Calculated properties

Formula  Space group  Functional  Remark  Total Fermi surface area, summed over both spins [Å⁻²]  vF (Fermi-surface average) [×10⁵ m/s]  Fermi-level DOS per atom [states/(eV atom)]
Sc3OsC4  #71  LAK  not checked against measurements; the lattice has imaginary phonons at 295 K in one or more functionals  16.6  4.79  0.260
Lu2Ni2Al  #71  RPBE  not checked against measurements  22.8  4.80  0.603